According to r2SCAN on PBEsol geometries, C atoms randomly occupying interstitial sites in CuAl₂ (space group I4/mcm) (defect-to-lattice-site ratio 2.9:100) has a density of states at the Fermi level of 0.30 states/(eV atom).